First-principles data

gallium nitride, pair made of an Al-for-Ga substitution and Be at an interstitial site (Al_Ga–Be_i), in the q = +2 charge state | DFT-r2SCAN | Bader charge of Ga (mean over 2 atoms 3.3 Å from the defect's centre) 1.62 e | Bader charge of Ga (one atom 3.7 Å from the defect's centre) 1.60 e | Bader charge of N (mean over 2 atoms 3.8 Å from the defect's centre) -1.61 e | Bader charge of Ga (one atom 4.1 Å from the defect's centre) 1.62 e